Simulation summary

| Compound | Symmetry | Case | Theory | Near-Fermi-level density of states (DOS, window half-width ≈ 0.4 eV) [states/eV per atom] |
|---|---|---|---|---|
| Sc4PdIn3 | P4/mmm | W substituting for Sc (12-fold site), 25% W | AM05 | 1.021 |
| γ-trititanium pentoxide | - | - | GFN1-xTB (tight binding) | 1.373 |
| Hf2Ni2Si3 | P21/m | - | BEEF-vdW | 0.414 |
| CaAuZn₃ | C2/c | In-for-Au substitution (InAu), substitution level 1/6 | LDA | 0.447 |